Computed values

compound, symmetry, method, remark, net magnetic moment [μB/atom]
ordered MgSe0.5S0.5, P-4m2, HSE, -, 0.00
ScHf3Si4, Pmm2, r2SCAN+rVV10, -, 0.00
NiTeO4, P21/c, HSE, -, 0.00
Ca2AlGe2, Ibam, r²SCAN, -, 0.00
GaOF, Pnma, r²SCAN, -, 0.00
Sr2CaP2, Cmc21, r²SCAN, -, 0.00
Sr3BiBr3, I4132, r2SCAN+rVV10, -, 0.00
GaS, R-3m, r2SCAN+rVV10, -, 0.00
Ta3O6N, Cm, HSE, -, 0.00
Ca3GeSi2O9, P-1, r²SCAN, -, 0.00
BeGa2S4, I-4, GGA-PBEsol, -, 0.00
Ca2NiTeO6, P21/c, r2SCAN+U, -, 0.00
Ag8Al7SbO16, P1, r2SCANh, -, 0.00
Sr8As5Br, I-4, r2SCAN+rVV10, -, 0.00
CoZr15O32, P1, r²SCAN, -, 0.00
Sr4Ir3O10, P21/c, r²SCAN, the magnetic order is undecided, 0.06
UHfNb2C4, R3m, r²SCAN, the magnetic order is undecided, 0.18
Sr3In4Al2, Cm, r²SCAN, -, 0.00
Y3Pd2Ag3, Cmcm, r2SCAN+rVV10, -, 0.00
Sr2ScMoO6, P21/c, r²SCAN, -, 0.10
ReBe8Sn3Si4P16, I-4, r²SCAN, -, 0.00
K2V3O8, P4bm, r²SCAN, the magnetic order is undecided, 0.08
Hg2TeI3, P21/c, r2SCAN+D4, -, 0.00
Dy4Cu3Ga, Im-3m, r²SCAN, 4f moments left out, 0.00
In4GeSe4, Pa-3, HSE, -, 0.00
Li3Mg4Ga, R-3m, r²SCAN, -, 0.00
ZrSeS2, P21/m, optB86b-vdW, -, 0.00
LuHf7O16, Fm-3m, r2SCAN0, -, 0.00
Ti6Fe7Al17, Fm-3m, r²SCAN, -, 0.06
MgCrTi(PO4)3, R3c, r2SCAN+U, the magnetic order is undecided, 0.17
calcium tantalum oxynitride, Pna21, r²SCAN, -, 0.00
GdNi2P2, I4/mmm, r²SCAN, -, 0.00